Computed values

PBE0@PBE run on InGaAl₂Se₆ (R3) (remark: doubtful: the step to a band edge, which was taken from another method's bands, may not hold here) finished: calculated minimum direct band gap = 1.773 eV
rVV10 run on RuPBr (P6̄m2), under 1.5 GPa pressure finished: magnetic moment = 0.59 μB per atom